Simulation summary

According to MACE-MPA-0 (machine-learned potential), monoclinic BaSrBi₂O₂S₃ [#8] has a G_VRH of 16.90 GPa, an E_Hill of 43.01 GPa, a νH of 0.272, an isotropic aggregate VP of 3.064 km/s, a shear sound speed (polycrystalline) of 1.713 km/s and an elastic-constant Debye temperature TD of 194.9 K. According to PET-OMat-S (machine-learned potential), tetragonal ordered In₀.₃₇₅Ga₀.₆₂₅Sb [#119] has a G_VRH of 22.31 GPa, an E_Hill of 56.40 GPa, a maximum phonon frequency at Γ (simulation cell) of 195.4 1/cm, an excess enthalpy over a mechanical mixture of F4̄3m InSb and F4̄3m GaSb of 15.73 meV/atom, a νH of 0.264 and a Vickers hardness HV from an empirical formula of 3.369 GPa. According to MACE-MPA-0 (machine-learned potential), trigonal Pb₆STe₅ [#164] has a G_VRH of 20.71 GPa, an E_Hill of 52.84 GPa, an elastic stiffness c11 of 65.49 GPa, an elastic stiffness c12 of 22.30 GPa, an elastic stiffness c13 of 30.25 GPa and an elastic stiffness c33 of 56.23 GPa. At the PET-OMAD-S (machine-learned potential) level, tetragonal AuInSn [#131] shows a G_VRH of 7.71 GPa, an E_Hill of 22.26 GPa, a total energy with respect to the F4̄3m structure of 0.21 meV/atom, a νH of 0.444, an isotropic aggregate VP of 2.778 km/s and a shear sound speed (polycrystalline) of 0.881 km/s. At the SevenNet-l3i5 (machine-learned potential) level, trigonal LaLuCN₂O₂ [#156] shows a G_VRH of 27.96 GPa, an E_Hill of 77.51 GPa, an elastic stiffness c11 of 153.4 GPa, an elastic stiffness c12 of 83.80 GPa, an elastic stiffness c13 of 86.92 GPa and an elastic stiffness c33 of 211.4 GPa. According to PBEsol, beta-tellurium trioxide has a G_VRH of 100.5 GPa, an E_Hill of 224.9 GPa, an elastic stiffness c11 of 200.2 GPa, an elastic stiffness c12 of -17.62 GPa, an elastic stiffness c13 of 82.54 GPa and an elastic stiffness c33 of 259.4 GPa. At the SevenNet-l3i5 (machine-learned potential) level, CsRbLi2Te2 [P4mm] shows a G_VRH of 7.92 GPa, an E_Hill of 19.97 GPa, an elastic stiffness c11 of 25.81 GPa, an elastic stiffness c12 of 9.49 GPa, an elastic stiffness c13 of 9.94 GPa and an elastic stiffness c33 of 17.44 GPa. According to MACE-MPA-0 (machine-learned potential), tetragonal Ru₆Zn₂SiGe₃ [#107] has a G_VRH of 86.28 GPa, an E_Hill of 226.7 GPa, a maximum phonon frequency at Γ (simulation cell) of 271.5 1/cm, a νH of 0.314, an isotropic aggregate VP of 5.641 km/s and a shear sound speed (polycrystalline) of 2.939 km/s. At the PET-MAD-S 1.6 (machine-learned potential) level, hexagonal KTlSi [#187] shows a G_VRH of 17.71 GPa, an E_Hill of 42.96 GPa, an elastic stiffness c11 of 72.61 GPa, an elastic stiffness c12 of 21.79 GPa, an elastic stiffness c13 of 4.65 GPa and an elastic stiffness c33 of 36.36 GPa. At the MACE-MPA-0 (machine-learned potential) level, trigonal Hg₃ZnS₃Se [#156] shows a G_VRH of 14.50 GPa, an E_Hill of 39.46 GPa, an elastic stiffness c11 of 62.84 GPa, an elastic stiffness c12 of 37.11 GPa, an elastic stiffness c13 of 34.35 GPa and an elastic stiffness c33 of 92.13 GPa. According to PET-OMat-S (machine-learned potential), Ta3Li2 [I4/mmm] has a G_VRH of 26.08 GPa, an E_Hill of 66.68 GPa, an elastic stiffness c11 of 110.3 GPa, an elastic stiffness c12 of 53.30 GPa, an elastic stiffness c13 of 30.97 GPa and an elastic stiffness c33 of 49.60 GPa. According to PBEsol, CsSrSb [P4/nmm] has a G_VRH of 7.41 GPa, an E_Hill of 19.29 GPa, an elastic stiffness c11 of 30.68 GPa, an elastic stiffness c12 of 5.07 GPa and an elastic stiffness c13 of 11.78 GPa. According to PBEsol, CsK3Zn2Se4 [Cm] has a G_VRH of 9.03 GPa, an E_Hill of 23.77 GPa, a νH of 0.317, an isotropic aggregate VP of 2.975 km/s and a shear sound speed (polycrystalline) of 1.540 km/s. At the PET-OMat-S (machine-learned potential) level, monoclinic ordered NbAs₀.₂₅P₀.₇₅ [#5] shows a G_VRH of 100.2 GPa, an E_Hill of 253.1 GPa, a νH of 0.263, an isotropic aggregate VP of 6.798 km/s, a shear sound speed (polycrystalline) of 3.854 km/s and an elastic-constant Debye temperature TD of 500.1 K. At the MACE-MPA-0 (machine-learned potential) level, rhombohedral Re₄S₄Te₃Se [#160] shows a G_VRH of 43.54 GPa, an E_Hill of 112.0 GPa, a maximum phonon frequency at Γ (simulation cell) of 420.4 1/cm, an excess enthalpy over a mechanical mixture of F4̄3m ReSTe and F4̄3m ReSSe of 4.755 meV/atom, a νH of 0.286 and an isotropic aggregate VP of 4.099 km/s. According to PET-OMAD-S (machine-learned potential), orthorhombic Sc₂GaN₃ [#71] has a G_VRH of 129.8 GPa, an E_Hill of 322.2 GPa, a νH of 0.242, an isotropic aggregate VP of 8.513 km/s, a shear sound speed (polycrystalline) of 4.969 km/s and an elastic-constant Debye temperature TD of 746.5 K. According to LDA, trigonal LaPtBiO₆ [#149] has a G_VRH of 49.72 GPa, an E_Hill of 133.5 GPa, an elastic stiffness c11 of 237.6 GPa, an elastic stiffness c12 of 134.6 GPa and an elastic stiffness c13 of 110.7 GPa. At the PBEsol level, PbF2 [P42/mnm] shows a G_VRH of 11.95 GPa, an E_Hill of 33.57 GPa, an energy difference ΔE with respect to the fluorite structure of 74.09 meV/atom and a νH of 0.405. In experiments on PbF2 (phase not stated), the shear modulus is 22.4 GPa and the Poisson's ratio is 0.335. In experiments on PbF2 (β, Fm-3m), the Young's modulus is 60.6 GPa. At the PBEsol level, monoclinic Rb₂OsO₂F₄ [#12] shows a G_VRH of 12.32 GPa, an E_Hill of 31.70 GPa, a νH of 0.286, an isotropic aggregate VP of 2.795 km/s and a shear sound speed (polycrystalline) of 1.529 km/s. At the MACE-MPA-0 (machine-learned potential) level, tetragonal LiLa₂AuO₂Te₂ [#115] shows a G_VRH of 24.71 GPa, an E_Hill of 65.32 GPa, an elastic stiffness c11 of 112.6 GPa, an elastic stiffness c12 of 42.46 GPa, an elastic stiffness c13 of 43.35 GPa and an elastic stiffness c33 of 75.28 GPa. According to PBEsol, trigonal RbCdInCl₆ [#149] has a G_VRH of 6.39 GPa, an E_Hill of 16.95 GPa, an elastic stiffness c11 of 34.09 GPa, an elastic stiffness c12 of 17.95 GPa and an elastic stiffness c13 of 11.12 GPa. At the MACE-MPA-0 (machine-learned potential) level, B4NP3 [P3m1] shows a G_VRH of 94.75 GPa, an E_Hill of 238.9 GPa, an elastic stiffness c11 of 297.7 GPa, an elastic stiffness c12 of 112.8 GPa, an elastic stiffness c13 of 71.43 GPa and an elastic stiffness c33 of 394.2 GPa. At the PET-OMAD-S (machine-learned potential) level, rhombohedral Tl₂Ga₂AlSb₅ [#160] shows a G_VRH of 18.75 GPa, an E_Hill of 49.12 GPa, an elastic stiffness c11 of 71.30 GPa, an elastic stiffness c12 of 28.59 GPa, an elastic stiffness c13 of 27.30 GPa and an elastic stiffness c33 of 79.19 GPa. At the Stillinger-Weber (force field) level, hexagonal Zn₃S₂Te [#186] shows a G_VRH of 36.90 GPa, an E_Hill of 99.14 GPa, an elastic stiffness c11 of 188.3 GPa, an elastic stiffness c12 of 96.76 GPa, an elastic stiffness c13 of 68.97 GPa and an elastic stiffness c33 of 131.1 GPa.